Computed values

r2SCAN shifted to the HSE06 gap predicts that La2ZnTiO6 (lanthanum zinc titanate) [R-3] has a refractive index at 589 nm (across c) of 2.23 and a refractive index at 589 nm (along c) of 2.16.
r2SCAN+U shifted to the HSE06 gap gives AgCrO2F2 [P21/m] a refractive index at 589 nm (at 32° from b) of 2.44, a refractive index at 589 nm (at 28° from a) of 2.52 and a refractive index at 589 nm (at 23° from c) of 4.85.
r2SCAN+rVV10 shifted to the HSE06 gap gives Na2Sn3Cl8 [C2/m] a refractive index at 589 nm (along b) of 2.06, a refractive index at 589 nm (at 15° from a) of 2.06 and a refractive index at 589 nm (at 17° from c) of 2.07.
r2SCAN+rVV10 shifted to the HSE06 gap gives Sr2SiSe2S2 [P21/m] a refractive index at 589 nm (nearly perpendicular to the bc plane) of 2.31, a refractive index at 589 nm (at 6° from c) of 2.32 and a refractive index at 589 nm (along b) of 2.33.
r2SCAN shifted to the HSE06 gap predicts that Ag5ScF8 [C2] has a refractive index at 589 nm (along b) of 1.73, a refractive index at 589 nm (perpendicular to the ab plane) of 1.74 and a refractive index at 589 nm (along a) of 1.80.
r2SCAN shifted to the HSE06 gap gives BaSrBi2O6 [P21] a refractive index at 589 nm (at 17° from a) of 4.08, a refractive index at 589 nm (at 16° from c) of 4.55 and a refractive index at 589 nm (along b) of 4.76.
r2SCAN+rVV10 shifted to the HSE06 gap predicts that Ca4SbBr5 [C2/m] has a refractive index at 589 nm (at 49° from a) of 2.12, a refractive index at 589 nm (at 33° from c) of 2.14 and a refractive index at 589 nm (along b) of 2.53.
r2SCAN+rVV10 shifted to the HSE06 gap gives Rb2LaDyS4 [P2/m] a refractive index at 589 nm (perpendicular to the ab plane) of 2.16, a refractive index at 589 nm (along b) of 2.28 and a refractive index at 589 nm (along a) of 2.28.
r2SCAN+rVV10 shifted to the HSE06 gap predicts that RbSrCdBr5 [C2/c] has a refractive index at 589 nm (nearly perpendicular to the bc plane) of 1.73, a refractive index at 589 nm (along b) of 1.75 and a refractive index at 589 nm (at 6° from c) of 1.76.
r2SCAN+rVV10 shifted to the HSE06 gap predicts that YbI2 (ytterbium(II) iodide) [P-3m1] has a refractive index at 589 nm (across c) of 2.11 and a refractive index at 589 nm (along c) of 1.97.
r2SCAN shifted to the HSE06 gap gives MnScInS3 [Pnma] a refractive index at 589 nm (along a) of 3.83, a refractive index at 589 nm (along b) of 3.79 and a refractive index at 589 nm (along c) of 3.17.
r2SCAN shifted to the HSE06 gap gives URuH6 [R-3m] a refractive index at 589 nm (across c) of 3.05 and a refractive index at 589 nm (along c) of 3.08.
r2SCAN shifted to the HSE06 gap+SOC predicts that TaCu3Po2Se2 [Cmm2] has a refractive index at 589 nm (along a) of 4.01, a refractive index at 589 nm (along b) of 3.56 and a refractive index at 589 nm (along c) of 3.58.
r2SCAN+rVV10 shifted to the HSE06 gap gives Bi4SnSe7 [P-3m1] a refractive index at 589 nm (across c) of 5.93 and a refractive index at 589 nm (along c) of 4.99.
r2SCAN shifted to the HSE06 gap gives KBe2B2O4(BO3) [Pmn21] a refractive index at 589 nm (along a) of 1.56, a refractive index at 589 nm (along b) of 1.55 and a refractive index at 589 nm (along c) of 1.52.
r2SCAN+rVV10 shifted to the HSE06 gap predicts that AuTeI [P21/c] has a refractive index at 589 nm (at 32° from c) of 4.18, a refractive index at 589 nm (along b) of 4.47 and a refractive index at 589 nm (at 16° from a) of 4.98.
r2SCAN shifted to the HSE06 gap gives Ca2MgReN4 [Pmn21] a refractive index at 589 nm (along a) of 2.05, a refractive index at 589 nm (along b) of 2.12 and a refractive index at 589 nm (along c) of 2.33.
r2SCAN+U shifted to the HSE06 gap predicts that MnGeO3 (manganese metagermanate) [C2/c] has a refractive index at 589 nm (at 39° from c) of 1.90, a refractive index at 589 nm (along b) of 1.91 and a refractive index at 589 nm (at 50° from a) of 1.93. Experiment gives MnGeO3 (orthopyroxene (enstatite type), Pbca) a refractive index of 1.834 (single crystal, at 589 nm, greatest principal value).
r2SCAN+rVV10 shifted to the HSE06 gap gives Pu2NBr3 [C2/m] a refractive index at 589 nm (along b) of 2.02, a refractive index at 589 nm (nearly perpendicular to the bc plane) of 2.21 and a refractive index at 589 nm (at 3° from c) of 2.37.
r2SCAN+rVV10 shifted to the HSE06 gap gives Na2SmTbSe4 [P2/m] a refractive index at 589 nm (perpendicular to the ab plane) of 2.43, a refractive index at 589 nm (along b) of 2.62 and a refractive index at 589 nm (along a) of 2.62.
r2SCAN shifted to the HSE06 gap gives Hf7ZrO16 [P-1] a refractive index at 589 nm (at 44° from c) of 2.06, a refractive index at 589 nm (at 52° from b) of 2.12 and a refractive index at 589 nm (at 48° from a) of 2.13.
r2SCAN shifted to the HSE06 gap predicts that HoWO4Br [P-1] has a refractive index at 589 nm (at 14° from b) of 1.94, a refractive index at 589 nm (at 19° from a) of 2.01 and a refractive index at 589 nm (perpendicular to the ab plane) of 2.05.
r2SCAN shifted to the HSE06 gap predicts that Ag(BF4)3 [R3c] has a refractive index at 589 nm (across c) of 2.26 and a refractive index at 589 nm (along c) of 2.47.
r2SCAN shifted to the HSE06 gap predicts that Na2Pt(BO3)2 [R-3] has a refractive index at 589 nm (across c) of 2.11 and a refractive index at 589 nm (along c) of 1.87.